First-principles data

PBEsol gives an isolated Co adatom on the single-layer Mo0.75Co0.25/Mo(110) surface alloy (remark: the added element's arrangement is assumed) a distance to the closest Mo atom at the transition state for the easiest surface hop of 2.23 Å, a height above the topmost atom of the clean surface at the saddle point of the lowest-barrier hop of 1.72 Å, a Bader charge at the saddle point of the lowest-barrier hop of -0.29 e and a Hirshfeld spin moment (absolute value) of the diffusing adatom at the top of the lowest hopping barrier of 0.92 μB.